First-principles data

We ran HSE06 on the N_Si–H complex near the Si(001)/HfO2 interface (2.1 Å into the Si from interface 1, the upper (001) face of Si against HfO2) (remark: one site in one model; includes a wider rearrangement of the stack; not checked against measurements) and found that its passivation reaction energy referenced to molecular H2 (EF at Si mid-gap, negative = exothermic) is -0.86 eV.

When AlH(CH3) adsorbed on Al-terminated RuAl(100) precovered with 1.9 chd per nm² (1.61 nm² cell, chd: 1,3-cyclohexadiene) is calculated with optB88-vdW//rev-vdW-DF2 (remark: the same calculation in rev-vdW-DF2 missed its lab check on clean surfaces), the formation energy from bulk Al and gaseous CH4 is -0.07 eV.

When oxidation of Si(OH)3-H at its Si-H bond by H2O2 with F⁻ ions in aqueous solution (3 further explicit waters, etchant at 1 mol/L, its parts already together, multistep oxidation) is calculated with B3LYP-D4/C-PCM (remark: this method missed its lab check), the Gibbs free energy rise ΔG (25 °C, between the two barrier-defining points of ωB97M-V) is 83.5 kJ/mol.

When a surface Ga atom (bonded to 3 N, and to N of the adsorbate; level with the adsorbate-free surface's top heavy atom) beside intact adsorbed pyridine on bare GaN(10-10) (coverage 1.01 per nm²) is calculated with HSE06 ΔSCF on r²SCAN+rVV10 geometries (remark: its lab check passed, but had no case like this), the Ga 2p3/2 relative binding energy (substrate line set to zero) is 0.37 eV.

We ran r²SCAN+rVV10 on the etch step (*O)SiF3 + HF(g) → *OH + SiF4(g) (HF breaking the last Si-O back bond; once the site has reacted with 2 HF) on α-quartz SiO2(10-10) with 7.6 × 10¹⁴ vicinal silanols cm⁻² (1.31 nm² cell) (remark: not checked against measurements) and found that its adsorption energy of the pre-reaction complex (negative if exothermic) is -0.67 eV, its net energy change from isolated reactants to isolated products is -0.22 eV, its energy of the adsorbed products relative to the separated reactants is -0.57 eV and its E_des of the gaseous product is 0.35 eV.

We ran PBEsol on the band of the O-H stretch of hydrogen-bonded OH bonded to Ga and In (one mode per cell) at the reacting site after the step O-H* + AlMe3 → O-AlMe2* + CH4 on a-InGaZnO4 (6.9 OH/nm²) (1.2 nm² cell) (remark: not checked against measurements; one small patch, and a learned potential made the glass; the product may have lower forms; rough, from few k-points) and found that its in-plane IR intensity per cell (x + y) is 2200 km/mol.

We ran harmonic transition-state theory on r²SCAN+rVV10//rev-vdW-DF2 on the dissociation of adsorbed TaF5 into adsorbed TaF4 and adsorbed F on the Si-terminated (10-12) surface of TaSi2 precovered with 15.7 F per nm² (1.53 nm² cell) (remark: the same calculation in rev-vdW-DF2 missed its lab check on clean surfaces' barriers; the surface itself rearranges; the layer rearranges into a lower form than its reference; an adsorbed state may be short-lived; it may split as it lands; the layer has a lower arrangement that the search missed; counts from the reactant's rearranged layer; the search may have missed a lower arrangement of the layer; may include a further rebuilding of the surface; may be too fast, as any rise to the separated fragments isn't counted) and found that its log10 of the forward rate constant in s⁻¹ at 200 °C is 5.5, its log10 of the forward rate constant in s⁻¹ at 300 °C is 6.7 and its log10 of the forward rate constant in s⁻¹ at 400 °C is 7.5.

When a Ga atom (bonded to 5 O at 1.87 to 2.00 Å) in amorphous indium gallium oxide with an atomic In:Ga ratio of 3:1 (defect-free, quenched sample 8) is calculated with LAK on r²SCAN geometries (remark: such values missed their lab check; a learned potential made the glass), the ⁷¹Ga NMR quadrupolar coupling parameter C_Q is 23.4 MHz.

We ran harmonic transition-state theory on optB88-vdW//rev-vdW-DF2 on the reaction MoO2(acac)2* → MoO2(acac)* + acac* on Mo(321) precovered with 9.0 NH per nm² (1.67 nm² cell, acac: acetylacetonate) (remark: the same calculation in rev-vdW-DF2 missed its lab check on clean surfaces' barriers; the layer rearranges into a higher form than its reference, and a lower one may exist; the barrier may be far too high, as the path may not begin at the reactant's lowest pose; the surface itself rearranges; the search may have missed a lower arrangement of the layer; only an estimate, as no saddle converged; may be too fast, as any rise to the separated fragments isn't counted) and found that its log10 of the forward rate constant in s⁻¹ at 200 °C is 1.4, its log10 of the forward rate constant in s⁻¹ at 300 °C is 3.5 and its log10 of the forward rate constant in s⁻¹ at 400 °C is 5.0.

When the reaction TiCpCl3* → Ti(cyclo[CCHCHCHCH])Cl3* + H* on Al-terminated Al3Ti(110) precovered with 8.6 Cl per nm² (1.4 nm² cell) is calculated with rev-vdW-DF2 (remark: this method missed its lab check on clean surfaces' barriers; the surface itself rearranges; the layer rearranges into a higher form than its reference, and a lower one may exist; may include a further rebuilding of the surface; the layer is metastable; it binds differently on the clean surface), the change in apparent activation energy relative to the clean surface, both measured from the gas phase is 1.44 eV.

We ran r²SCAN+rVV10//rev-vdW-DF2 on the reaction Hf(NH3)CpCl* → HfCpCl* + NH3* on Hf/N-terminated HfN(100) (remark: the same calculation in rev-vdW-DF2 missed its lab check) and found that its barrier height from the adsorbed reactant to the transition state is 0.17 eV.

When iron diffusion via vacancies in Ti3SiC2 (titanium silicon carbide) (space group P6_3/mmc) (on Si's site, paired with a vacancy of Si) is calculated with r²SCAN (remark: this method missed its lab check; a lower path may be missing; diffusion in real samples may be far faster), the equilibrium-vacancy diffusion activation energy with μ_Si set to bulk Si is 2.84 eV.

We ran optB88-vdW//rev-vdW-DF2 on atomic Ni adsorbed on Si-terminated NiSi2(111) precovered with 5.2 CH3 per nm² (1.15 nm² cell) (remark: the same calculation in rev-vdW-DF2 missed its lab check on clean surfaces) and found that its formation energy against Ni(s) is -0.37 eV and its change in adsorption energy relative to the clean surface (positive = weaker binding) is -0.14 eV.

When the reaction O-H* + WF6 → O-WF5* + HF (first ligand exchange) on hydroxyl-covered (0001) face of hexagonal La2O3 with an areal density of 10.0 OH nm⁻² (1.20 nm² cell) is calculated with r²SCAN+rVV10 (remark: a more strongly bound state lies off this path; other bonds change too), the difference in zero-point energy between the transition state and the adsorbed state is -0.01 eV and the ZPE shift of the initial-state adsorption energy (before reaction) is 0.03 eV.

When an Au_{Si}-Li_{i} pair in Si (silicon) (net spin 3 μB at charge +1 and 2 μB at charge 0) is calculated with r²SCAN (remark: the spin is unsure; a lower electronic state was found; such values missed their lab check), the relaxation energy in charge state +1, from the equilibrium geometry of charge state 0 is 0.07 eV, the dimensionless Huang–Rhys coupling constant S for the defect relaxing in charge state +1 from its charge 0 geometry is 2.9, the effective vibrational quantum ħΩ at charge +1 along the generalized coordinate Q between charge states +1 and 0 is 24 meV, the relaxation energy in charge state 0, from the equilibrium geometry of charge state +1 is 0.07 eV, the dimensionless Huang–Rhys coupling constant S for the defect relaxing in charge state 0 from its charge +1 geometry is 2.8 and the effective vibrational quantum ħΩ at charge 0 along the generalized coordinate Q between charge states +1 and 0 is 25 meV.

We ran HISS on interstitial N in wurtzite AlN (space group P63mc) (net spin 1 μB at charge 0 and 0 μB at charge -1) (remark: other motions may carry the capture; such barriers missed their lab check, and real ones can be far lower) and found that its non-radiative electron-capture barrier by Marcus theory, starting from charge state 0 is 0.73 eV.

When Br_{Se} in ordered GeSe0.25S0.75 (space group P-1) (an ordered alloy, with the pure elements as reservoirs) is calculated with rev-vdW-DF2 with HSE06 band edges (remark: not checked against measurements), the formation energy ΔEf with the Fermi level at the center of the bandgap is 0.30 eV and the equilibrium charge state for a mid-gap Fermi level is 1 e.

When V_O–H complex near the a-Al2O3/a-In3GaZn2O8 interface (1.3 Å into the amorphous Al2O3 from interface 1) is calculated with r²SCAN (remark: one site in one model; the defect moves or rebonds away from this site; a lower state of another sort isn't counted; a lower structure may be missing; the passivant doesn't stay bonded at the defect; includes a wider rearrangement of the stack; not checked against measurements), the energy to release H to an interstitial site 5.8 Å into amorphous Al2O3, Fermi level at the VBM of amorphous In3GaZn2O8 is 0.70 eV and the binding energy (positive if bound) relative to interstitial H 5.8 Å into the amorphous Al2O3, Fermi level at the CBM of amorphous In3GaZn2O8 is 0.70 eV.

When the etch step (*Ge)SiCl3 → *GeCl + SiCl2(g) (SiCl2 leaving) on slab of Ge(111) whose top-layer atoms are each capped with one H (1.25 nm² cell) is calculated with r²SCAN+rVV10, the dipole moment change Δμz per cell (z pointing out of the surface, after minus before the step, any volatile product removed) is -0.02 e Å.

When an O atom (bonded to 3 In; 3.12 Å from the defect) at two interstitial H from a split H2 (charge 0; as one H on metal and a hydroxyl; the metals nearest to either H are Zn at 1.6 Å, Zn at 2.4 Å, In at 2.5 Å, Zn at 2.6 Å and In at 2.7 Å) in amorphous indium zinc oxide with an atomic In:Zn ratio of 2:1 is calculated with HSE06 on r²SCAN geometries (remark: such values missed their lab check; a learned potential made the glass), the ¹⁷O quadrupolar coupling constant C_Q is 4.57 MHz.

We ran DD-PBE0 on interstitial O in amorphous In-Ga-Zn oxide (In:Ga:Zn = 2:1:3) (at a site where it rests at charge 0 as a peroxide ion, with O bonded to Zn at 2.01 Å, Ga at 2.13 Å, Zn at 2.39 Å, and O bonded to Zn at 1.98 Å, Zn at 2.09 Å, In at 2.50 Å) (remark: a learned potential made the glass; not checked against measurements, and a related check on crystals missed; a single hole may be bound too weakly; one site in one model; includes a lasting rearrangement of the glass) and found that its U_eff is -0.65 eV.

We ran r²SCAN+rVV10 on one CO2 molecule in borosilicate glass with four B to 15 Si (modelled as Si30B8O72) (remark: not checked against measurements; the glass is a bond-switching model; in some cells a lower site may be missing) and found that its median diffusion barrier over 5 cells (highest point on the lowest-barrier path through the glass, relative to the lowest-energy site) is 1.27 eV and its ZPVE-corrected diffusion energy barrier (top of the easiest percolation path through the glass, lowest-energy site taken as zero, median over 5 cells) is 1.28 eV.

When the product complex for the gas-phase ligand-exchange reaction Sn(CH3)2Cl2 + Al(CH3)3 → Sn(CH3)3Cl + Al(CH3)2Cl (singlet) is calculated with ωB97M-V//ωB97X-D3(BJ) (remark: not checked against measurements), the ΔH(298 K) relative to separated reactants is -130.3 kJ/mol.

We ran rev-vdW-DF2 on SiHI* dissociation to SiI* + H* on the CoSi2(110) surface exposing both Co and Si (remark: this method missed its lab check) and found that its barrier height from the adsorbed reactant to the transition state is 0.29 eV.

When the reaction Ge-Ge + HF → Ge-F + H-Ge of one molecule with one Ge-Ge bond in amorphous GeSe (at one 2.59 Å bond picked for a low transition state, with the attacked Ge bonded to 2 Se and 1 Ge, and the leaving Ge to 3 Se and 1 Ge at angles of 107°, 116° and 122° to the bond) is calculated with transition-state theory on r²SCAN+rVV10 (remark: not checked against measurements; a learned potential made the glass; no tunnelling or back reaction), the log10 prefactor (s⁻¹, incl. ZPE term, 900 °C) is 13.8.

We ran LDA on polar orthorhombic (Pca21) Hf0.5Zr0.5O2 with Be on 3.12% of the cation sites and compensating vacancies on 1.56% of the O sites ((001) film at -2% biaxial strain, one quasi-random Zr16Hf15BeO63 cell, uniform polarization reversal with oxygen crossing the cation planes, through Pbcm) (remark: the same calculation in r2SCAN+rVV10 missed its lab check; real films switch at far lower fields) and found that its Ec,int from the path's maximum slope, forward direction is 17.4 MV/cm and its homogeneous-switching coercive field from the path's steepest slope, backward is 18.9 MV/cm.

When CHCHCCCHCHCC* dissociation to CCHCCCHCHCC* + H* at the (100) surface of rhodium is calculated with optB88-vdW//rev-vdW-DF2 (remark: the same calculation in rev-vdW-DF2 missed its lab check), the barrier height from the adsorbed reactant to the transition state is 0.78 eV.

When a C_{O}-La_{Al} pair in alpha-alumina (charge +1, spin 1/2, about C1 symmetry, nucleus: Al with 4 O at 1.75 to 2.14 Å and 1 C at 1.94 Å, 1.94 Å from the atom with the most spin) is calculated with PBEsol on HSE06 geometries (remark: this charge is never the stable one; the isotropic part lacks core polarization), the a_iso(²⁷Al) is 81.3 MHz and the ²⁷Al anisotropic hyperfine constant b (A∥ = a + 2b) is 7.34 MHz.

We ran r²SCAN+rVV10 on a shorted capacitor of wurtzite Al0.67Sc0.33N (0001) between Ti-ended TiN(111) electrodes (8 cation planes thick, ordered alloy with zigzag chains of the rarer cation, rock-salt TiN strained to fit the film, abrupt single-domain model, polarized from bottom to top, with one added H atom in the layer of cation plane 4 from the bottom, one per 55 Å², neutral cell, planes counted from the interface that the polarization points away from) (remark: not checked against measurements; the electrode is strained by up to 5.6%) and found that its defect-induced band-edge shift in cation plane 7 (referenced to EF) is -0.28 eV and its defect-induced band-edge shift in cation plane 8 (referenced to EF) is -0.13 eV.

When a Se_{S}-H_{i} pair in 2H-molybdenum disulfide (2H polytype, at the measured lattice, charge +1, C3v symmetry, local vibrational mode: the highest of 2, mainly a stretch of S-H) is calculated with r²SCAN, the anharmonic fundamental wavenumber without mode coupling is 2310 cm-1, the first overtone ν02 (anharmonic) is 4463 cm-1, the anharmonic v = 0 → 1 transition wavenumber on deuteration (H → D) is 1690 cm-1, the ν(H)/ν(D) (anharmonic) is 1.367 and the relative anharmonic correction to the harmonic frequency is -6.1 %.

We ran r²SCAN ΔSCF on an In atom (with a share of the trapped electrons; neighbours O at 2.12, 2.16, 2.19, 2.34 and 2.38 Å; nearest metal In at 2.77 Å; 2.69 Å from the defect) at interstitial H (charge -1; as a hydroxyl; nearest metals Ga at 2.5 Å, In at 2.5 Å, In at 2.7 Å, In at 2.7 Å and In at 2.8 Å) in amorphous indium gallium oxide with an atomic In:Ga ratio of 1:1 (remark: not checked against measurements; a learned potential made the glass; it may ionize in a larger cell; metals trap two of the electrons, and in HSE06 such forms are almost never as stable as charge +1; includes a lasting rearrangement of the glass; without the cell's charged background, about 0.2 eV higher per unit of positive charge) and found that its In 3d core-level shift (CLS) from the mean In binding energy in the pristine film is -0.29 eV.

When Be on Hf's site in HfB2 (space group P6/mmm) is calculated with RPBE on r²SCAN geometries (remark: not checked against measurements; may not be converged with the cell's size), the solution energy of Be relative to bulk Be and bulk Hf is 4.03 eV.